DFT results

crystal, space group, method, average volume per atom [Å³ per atom]
Y4Hf6Ga2N5, No. 12, DFT (PBEsol), 16
Rb3BaGd2Lu2O7N, No. 8, r2SCAN+rVV10, 17